Calculations on a surface Zn atom (bonded to 3 O, and to C of the adsorbate; 1.1 Å below the adsorbate-free surface's top heavy atom) beside intact adsorbed C2H4 on ZnO(0001) (wurtzite, hydroxylated, 5.6 bridging OH/nm²) (at a coverage of 0.92/nm²) with r²SCAN ΔSCF on r²SCAN+rVV10 geometries (remark: the slab has an unscreened polarization field; a bond of the surface opens) yield a ΔBE_final(Zn 2p3/2) vs. substrate peak of -0.26 eV.